Simulation summary

amorphous HfO₂ surface with OH at an areal density of 6.7 nm⁻², C atom (in C5HF6O2; bonded to O and 2 C; one of 2 alike) of reacted hexafluoroacetylacetone (enol) (split into C5HF6O2 (on Hf) and H (on O)), coverage 0.84 per nm²
functional: PBEsol ΔSCF on r2SCAN+rVV10 geometries
remark: not checked against measurements; one small patch, and a learned potential made the glass; other products may be lower; less sure, as electrons probably drifted into a level that the hole pulls down
BE(C 1s) minus that of C bonded to O and 2 C in H(hfac) gas with non-H neighbors at 1.23, 1.43 and 1.54 Å: -2.49 eV